According to GGA-PBEsol, ε-SnAg3(100) surface (space group Pmmn, #59) (9.6 Å thick film) has a mean distance to the nearest neighbour of 2.903 Å, a distance between the film's outermost nuclei of 7.299 Å and a shortest distance between two atoms of 2.884 Å.
At the GGA-PBEsol level, Cd5S4Te(11-20) surface (space group R3m, #160) (4.2 Å thick film) shows a mean distance to the nearest neighbour of 2.481 Å, a distance between the film's outermost nuclei of 3.246 Å and a shortest distance between two atoms of 2.447 Å.